Computed values

Formula & Space group & Theory & Result \\
\hline
Ni$_2$Fe & Immm & r2SCAN & magnetic polarization (J = μ_0M) from r2SCAN 1.48 T; anisotropy field μ0H_A (self-consistent r2SCAN) 1.4 T; upper bound on (BH)_max from self-consistent r2SCAN 435 kJ/m³; dimensionless magnetic hardness calculated self-consistently with r²SCAN 0.70 \\
MnInAs & P4/nmm & r2SCAN & magnetic polarization (J = μ_0M) from r2SCAN 0.00 T \\
Fe$_9$Zr$_2$Th & R$\bar{3}$m & r2SCAN & magnetic polarization (J = μ_0M) from r2SCAN 1.17 T \\
B2 CoFe & Pm$\bar{3}$m & r2SCAN & magnetic polarization (J = μ_0M) from r2SCAN 2.46 T \\
dicobalt boride & I4/mcm & r2SCAN & magnetic polarization (J = μ_0M) from r2SCAN 1.23 T; anisotropy field μ0H_A (self-consistent r2SCAN) -4.3 T; upper bound on (BH)_max from self-consistent r2SCAN 0 kJ/m³; dimensionless magnetic hardness calculated self-consistently with r²SCAN 0.00 \\
chromium sulfide bromide & Pmmn & r2SCAN & magnetic polarization (J = μ_0M) from r2SCAN 0.52 T \\
CoFe$_2$Si & P4/nmm & r2SCAN & magnetic polarization (J = μ_0M) from r2SCAN 1.51 T \\
Fe3Ni & P63/mmc & r2SCAN & magnetic polarization (J = μ_0M) from r2SCAN 2.31 T; anisotropy field μ0H_A (self-consistent r2SCAN) 0.2 T; upper bound on (BH)_max from self-consistent r2SCAN 385 kJ/m³; dimensionless magnetic hardness calculated self-consistently with r²SCAN 0.22 \\
IrNi & P4/mmm & r2SCAN & magnetic polarization (J = μ_0M) from r2SCAN 0.00 T \\
PbMn$_4$As$_2$ & P6$_3$/mmc & r2SCAN & magnetic polarization (J = μ_0M) from r2SCAN 0.00 T \\
CuMn$_3$Po$_4$ & P4/nmm & r2SCAN & magnetic polarization (J = μ_0M) from r2SCAN 0.00 T \\
CrGeI$_4$ & P2/m & r2SCAN & magnetic polarization (J = μ_0M) from r2SCAN 0.00 T \\
FeB & Cmcm & r2SCAN & magnetic polarization (J = μ_0M) from r2SCAN 1.39 T \\
Pd$_5$Fe$_3$ & Cmmm & r2SCAN & magnetic polarization (J = μ_0M) from r2SCAN 1.19 T; anisotropy field μ0H_A (self-consistent r2SCAN) 0.4 T; upper bound on (BH)_max from self-consistent r2SCAN 244 kJ/m³; dimensionless magnetic hardness calculated self-consistently with r²SCAN 0.40 \\
FeTaSi & Pnma & r2SCAN & magnetic polarization (J = μ_0M) from r2SCAN 0.00 T \\
L10 NiFe & P4/mmm & r2SCAN & magnetic polarization (J = μ_0M) from r2SCAN 1.84 T \\
Fe4Os & Fmmm & r2SCAN & magnetic polarization (J = μ_0M) from r2SCAN 0.00 T \\